First-principles data

When O at the asymmetric 35.4° grain boundary (1 -4 1)/(-11 -4 5) (Σ27) in bcc Mo (lowest arrangement found, 3.17 solute atoms per nm²) is calculated with RPBE (remark: not checked against measurements; the solute changed the boundary's structure), the segregation energy per solute, mean, from its most favourable site in bulk Mo (negative if bound) is -2.77 eV.